First-principles data

We ran r2SCAN+D3(BJ) on N in Immm, No. 71 (1.5 GPa) (remark: doubtful: two programs disagree under rev-vdW-DF2) and found that its electron effective mass is 1.59 m0.
We ran DFT (LDA) on Au2 Ca1 Si2 in I4/mmm, No. 139 and found that its density of states within about 0.2 eV of the Fermi energy is 0.281 states/eV per atom.
We ran DFT-PBEsol on Ti3MoAl2 in Cmmm (-1.5% biaxial strain in the (100) plane) and found that its density of states within about 0.4 eV of the Fermi energy is 0.625 states/eV per atom, its strain energy per atom is 7.150 meV/atom and its mean in-plane stress σ<sub>∥</sub> (positive = tensile) is -4.652 GPa.
We ran DFT-PBEsol on Al1 In2 O6 Ru1 in R-3, No. 148 and found that its calculated band gap is 0.0 eV.
When La1 Ni1 Si1 Sn1 in Cmcm, No. 63 (shear strain of +5.4% between the [100] and [010] directions) is calculated with DFT-r2SCAN, the mean nearest-neighbor separation is 2.593 Å, the distance from silicon to the closest atom in its first coordination shell is 2.360 Å and the distance from silicon to the furthest atom in its first coordination sphere is 2.389 Å.
When Rh1 Ti2 V3 in R-3m, No. 166 is calculated with AM05, the ΔE<sub>f</sub> is -0.3 eV/atom.
We ran DFT-PBEsol on Pb2Sn2SeS3 in Cmmm and found that its ΔE<sub>f</sub> is -0.5 eV/atom.
We ran MN15-L on Cd1 Li4 N2 in C2/m, No. 12 and found that its orientationally averaged effective hole mass (harmonic average) is 1.191 m0 and its median optical transition energy is 3.839 eV.
We ran DFT-r2SCAN on Fe1 Mg1 Mn1 V1 in P4<sub>2</sub>/mmc, No. 131 (remark: doubtful) and found that its V/N is 15 Å3/atom.
We ran DFT (LDA) on As1 Lu1 O3 in R3m, No. 160 and found that its Voigt–Reuss–Hill shear modulus is 25.60 GPa, its E<sub>Hill</sub> is 69.84 GPa, its elastic modulus C<sub>11</sub> is 173.8 GPa, its elastic modulus C<sub>12</sub> is 113.5 GPa and its elastic modulus C<sub>13</sub> is 59.47 GPa.
We ran DFT-r2SCAN on Ir8 Ni3 in C2/m, No. 12 (+1.5% [001] uniaxial strain, lateral dimensions fixed) and found that its calculated band gap is 0.0 eV.
When Zr3Bi2Sb in Cmcm is calculated with vdW-DF3-opt1, the density of states within about 0.4 eV of the Fermi energy is 0.649 states/eV per atom.